Calculated properties

β-Si3N4 (P63/m), N vacancy by r²SCAN, against HSE06's band edges -> energy separation between the deepest defect level and the nearest band edge 2.87 eV
Ti₂MnNi₄Sb₄ (I4̄2m, tetragonal) by r²SCANh -> density ρ 7.22 g/cm3, energy above the lowest-energy combination of other phases 75 meV per atom
Ba3Ta4ReO15 (P4/mbm), (110) surface by r²SCAN -> E_surf 1.22 J m⁻²
TiO (R3̄, rhombohedral) by r²SCAN+U -> density ρ 4.76 g/cm3; vs measured: TiO (cubic, Fm-3m): density = 4.93 g/cm³
InMoO₃ (R3c, rhombohedral) by r²SCAN -> site magnetic moment (max.) 1.64 μ_B, J_s 0.00 T, energy of the lowest non-ferromagnetic order relative to the ferromagnetic state -29 meV per magnetic atom
SiF₄ (I4̄3m, cubic) by r²SCAN+rVV10 -> bulk modulus 12 GPa
InSn₂As (Pmmn, orthorhombic), (011) face by r²SCAN+rVV10 -> electron work function 4.27 eV
Ra3Fe2ZrTi2Ge2N6 (P4/nmm) by r²SCAN (remark: the magnetic order is undecided) -> site magnetic moment (max.) 2.68 μ_B, J_s 0.00 T, magnitude of the spin polarization at the Fermi level 0.00 %, energy of the lowest non-ferromagnetic order relative to the ferromagnetic state 0.0 meV per magnetic atom
LaMgGaTe₄ (Pnma, orthorhombic) by r²SCAN+rVV10 -> computed direct gap E_g^dir 1.35 eV
Co₄Pd₄SnGe₃ (Amm2, orthorhombic), double counting: fixed, bands: pbesol, kelvin: 600 by PBEsol+DMFT at 600 K with a fixed double counting, paramagnetic -> DMFT gap in the paramagnetic phase 0.0 eV, m*/m_DFT from DMFT 2.31, Sommerfeld coefficient γ per formula unit from DMFT 89.0 mJ/(mol K²), largest persistent on-site moment along one axis in the paramagnetic DMFT solution 0.74 μ_B, largest equal-time local moment along one axis in DMFT 1.54 μ_B
ScNi₂Al₂Si (P6̄2m, hexagonal) by r²SCAN -> V/N 14.2 Å3/atom
ScCo4Al8 (I4/mmm) by r²SCAN -> enthalpy of formation -0.46 eV per atom
MgF₂ (Pn3̄m, cubic) by HSE -> computed direct gap E_g^dir 8.63 eV; vs measured: MgF2 (P42/mnm): band gap = 12.0 eV
CuAs2O6 (C2/m) by r²SCAN+U -> V/N 9.9 Å3/atom
CuCdSi₃As₅ (C2, monoclinic) by r²SCAN+rVV10 -> net magnetic moment μ 0.00 μ_B/atom
CaIn₂TiO₆ (Pc, monoclinic) by r²SCAN -> net magnetic moment μ 0.00 μ_B/atom
Na₁₅Sn₄ReO₁₈F₂ (P2, monoclinic) by r²SCAN+rVV10 -> density ρ 4.61 g/cm3, energy above the lowest-energy combination of other phases 35 meV per atom, cohesive energy (E_coh) 4.33 eV per atom
MgScTiS₄ (Imma, orthorhombic) by r²SCAN (remark: the magnetic order is undecided) -> net magnetic moment μ 0.14 μ_B/atom
Li2SnF6 (P42/mnm) by r²SCAN+U+rVV10 -> enthalpy of formation -3.00 eV per atom
BiSc₃Te₆ (P2₁/m, monoclinic) by r²SCAN+rVV10 -> net magnetic moment μ 0.00 μ_B/atom
CuNiO₃ (P2₁/m, monoclinic) by r²SCAN -> density ρ 5.62 g/cm3, cohesive energy (E_coh) 4.16 eV per atom
Hf₄Mn₅NiSi₂ (Amm2, orthorhombic) by r²SCAN -> bulk modulus 125 GPa
MgAl₂GeC₃ (Pnma, orthorhombic) by r²SCAN -> density ρ 3.84 g/cm3, cohesive energy (E_coh) 5.05 eV per atom
CaLaW2O7 (C2/c) by r²SCAN+U -> V/N 13.1 Å3/atom